With PBEsol, we obtain for RuNiGe2 in #26 a density of states within about 0.2 eV of the Fermi level of 0.298 states/eV per atom.
Calculations on SnSi7C4Ge4 in #156 (under biaxial strain of -0.8% in the (0001) plane) with PBEsol yield a strain normal to the (0001) plane of 0.493 %.